Task: estimate the vdW-DF-cx result for YSc₂Sb₃ (space group I4/mmm, no. 139).
Answer: calculated electronic band gap 0.00 eV

Q: What does PBEsol give for Hf₂ZnC (space group Cmcm, no. 63)?
A: The enthalpy of formation is -0.67 eV/atom.

Q: What does G0W0+BSE give for AsCl₃ (space group R-3, no. 148)?
A: The binding energy of the first direct exciton is 1.797 eV, the energy of the first bright exciton is 4.755 eV and the real part of the complex refractive index at 589 nm with excitonic effects is 1.754.

Q: What does PBEsol give for Ta₂NiAs (space group P2₁/m, no. 11) (under biaxial strain of +2% in the (100) plane)?
A: The cell volume per atom is 15.3 Å³/atom.